Task: estimate the HSE06 hybrid DFT result for C3Nb2Ru2 (space group P-1).
Answer: calculated band gap 0.0 eV

Q: What does HSE06 hybrid DFT give for CaAg4Al8Si (space group P4mm)?
A: The density of states within about 0.4 eV of the Fermi level is 0.230 states/eV per atom.